First-principles data

hexagonal Rn [P63/mmc] by HSE06+D3 => calculated smallest direct gap 6.068 eV, hole mass (harmonic mean over directions) 1.682 m_e, shear modulus (Hill average) 0.99 GPa, Young's modulus (Hill average) 2.49 GPa, elastic constant C11 3.21 GPa, elastic constant C12 1.17 GPa
monoclinic C7H5P [Pc], 1 GPa by HISS => calculated smallest direct gap 4.159 eV
trigonal SrCaAg2AsP [P-3m1] by r2SCAN meta-GGA => calculated smallest direct gap 0.297 eV
tetragonal HgBr [I4/mmm] by HSE06+D3 => calculated smallest direct gap 3.576 eV, hole mass (harmonic mean over directions) 1.322 m_e